Simulation summary

HSE06 + SOC run on silver gallium telluride [P-4m2], positive charge carriers (holes) finished: Seebeck coefficient at 600 K (doping 1e+18 per cm³) = 285 μV/K, Seebeck coefficient at 600 K (doping 1e+19 per cm³) = 298 μV/K, Seebeck coefficient at 600 K (doping 1e+20 per cm³) = 164 μV/K, Seebeck coefficient at 600 K (doping 1e+21 per cm³) = 70 μV/K